First-principles data

We ran DFT-r2SCAN on an In atom (bonded to 5 O; 3.82 Å from the defect) at interstitial H (charge -1; as H on metal; nearest metals In at 2.0 Å, In at 2.0 Å, Ga at 3.0 Å, Ga at 3.2 Å and In at 3.5 Å) in amorphous In-Ga mixed oxide with a molar In-to-Ga ratio of 2:1 (remark: not checked against measurements; a learned potential made the glass; usually not the lowest form at this charge; includes a lasting rearrangement of the glass; without the cell's charged background, about 0.2 eV higher per unit of positive charge; with the core hole its sign may differ) and found that its initial-state In 1s binding energy relative to the average for indium in the defect-free film is -0.02 eV and its ΔEB(In 1s, initial state) with respect to the same site in the defect-free cell is 0.07 eV.